First-principles data

According to DFT (PBEsol), a neutral N interstitial in InGaAl2N4 (P-42m) (32-atom cell) has a net spin moment of the cell of 1 μB and a largest spin moment on one atom of 0.224 μB.

According to DFT (PBE), a neutral Ba vacancy in BaPt2S3 (P41212) (24-atom cell) (remark: doubtful) has a net spin moment of the cell of 0.281 μB and a largest spin moment on one atom of 0.029 μB.

According to rev-vdW-DF2, a Zr-on-In substitution in ScInN2 (R-3m, #166) (under +1.6% of biaxial strain in the (0001) plane ({111} on the underlying cubic axes), 1 in 7) (remark: doubtful) has a net spin moment of the cell of 0.325 μB and a largest spin moment on one atom of 0.072 μB.

According to DFT (PBE), a neutral vacant O site in CoCO3 (cobaltous carbonate) (R-3c, #167) (40-atom cell) has a net spin moment of the cell of 0.000 μB and a largest spin moment on one atom of 2.480 μB.

According to DFT (PBE), Hf substituting for Mn in MnNbO4 (Cmmm) (1 in 4) (remark: not the ground state) has a net spin moment of the cell of 13 μB and a largest spin moment on one atom of 3.908 μB.

At the vdW-DF level, a neutral vacant Ge site in In2Ge2O7 (indium digermanate) (Fd-3m, #227) (44-atom cell) shows a net spin moment of the cell of 4 μB and a largest spin moment on one atom of 0.561 μB.

According to PBE+U, a neutral Mg vacancy (site 3 of 3) in Mg3CdZn4O8 (Pm) (32-atom cell) has a net spin moment of the cell of 2 μB and a largest spin moment on one atom of 0.358 μB.

According to vdW-DF2, a neutral native Mo interstitial in TaMo2ReS8 (Pmm2, #25) (24-atom cell) (remark: doubtful) has a net spin moment of the cell of 0.000 μB.

According to DFT (PBE), a neutral F interstitial in Sn5Si7 (P3m1, #156) (36-atom cell) (remark: doubtful) has a net spin moment of the cell of 0.333 μB and a largest spin moment on one atom of 0.060 μB.

At the DFT (PBE) level, a neutral P antisite on the Ga site in In2GaAlP4 (R3m, #160) (32-atom cell) (remark: doubtful) shows a net spin moment of the cell of 0.207 μB and a largest spin moment on one atom of 0.022 μB.

At the WC level, a neutral vacant C site (4-fold site) in ZrSiC2 (P63mc, #186) (32-atom cell) (remark: doubtful) shows a net spin moment of the cell of 0.478 μB and a largest spin moment on one atom of 0.110 μB.

According to PBE+D3(BJ), Si substituting for B (site 4 of 4) in ScB3N4 (Imm2) (8.33% Si) (remark: doubtful) has a net spin moment of the cell of 0.206 μB and a largest spin moment on one atom of 0.056 μB.

At the PBE+D3 level, a neutral vacant Ga site (site 1 of 2) in InGaAlP3 (P3m1, #156) (36-atom cell) (remark: doubtful: the moment doesn't fit the electron count, so bands are partly filled on this k-mesh) shows a net spin moment of the cell of 1.245 μB and a largest spin moment on one atom of 0.379 μB.

At the LAK level, a neutral vacant In site (site 1 of 3) in In3AlPAs3 (P3m1, #156) (32-atom cell) (remark: doubtful) shows a net spin moment of the cell of 1.095 μB.

According to DFT (PBE), a Cl-on-O substitution (site 4 of 4) in LuScSi2O7 (C2, #5) (1 in 21) has a net spin moment of the cell of 0.926 μB and a largest spin moment on one atom of 0.362 μB.

At the DFT (PBE) level, S substituting for N (site 3 of 8) in GeSi5N8 (Pm) (1 in 16) shows a net spin moment of the cell of 1 μB and a largest spin moment on one atom of 0.046 μB.

At the r2SCAN meta-GGA level, a C-on-N substitution (next to 3 Al and 1 Ga) in InGa3Al2N6 (Cm, #8) (1 in 18) shows a net spin moment of the cell of 1 μB and a largest spin moment on one atom of 0.348 μB.

According to DFT-LDA, a neutral Cu interstitial in TaCl2I2 (Immm, #71) (30-atom cell) (remark: doubtful: the moment doesn't fit the electron count, so bands are partly filled on this k-mesh) has a net spin moment of the cell of 0.708 μB and a largest spin moment on one atom of 0.158 μB.

At the PBE+D3(BJ) level, a Pb-on-Ga substitution in a sheet of InGaTe2 (1 in 9) (remark: doubtful) shows a net spin moment of the cell of 0.489 μB and a largest spin moment on one atom of 0.036 μB.

According to DFT (PBE), Ge substituting for P (next to 1 In and 3 Tl) in TlInP2 (Cm) (under -2% of biaxial strain in the (11-20) plane ({110} on the underlying cubic axes), 5.56% Ge) (remark: doubtful: the moment doesn't fit the electron count, so bands are partly filled on this k-mesh) has a net spin moment of the cell of 0.555 μB and a largest spin moment on one atom of 0.058 μB.

According to r2SCAN meta-GGA, V substituting for Mo in a sheet of MoSe2 (25% V) has a net spin moment of the cell of 1 μB and a largest spin moment on one atom of 0.751 μB.

According to RPBE, a S-on-Br substitution in CsK3Br4 (Im-3m, #229) (1 in 16) has a net spin moment of the cell of 0.994 μB and a largest spin moment on one atom of 0.496 μB.

According to PBE+D4, a neutral Zn vacancy (site 3 of 3) in 6H-ZnS (P63mc) (36-atom cell) (remark: doubtful) has a net spin moment of the cell of 0.124 μB and a largest spin moment on one atom of 0.037 μB.

According to DFT (PBE), Nb substituting for Sn in SnSiO4 (P-421m) (1 in 4) has a net spin moment of the cell of 1 μB and a largest spin moment on one atom of 0.723 μB.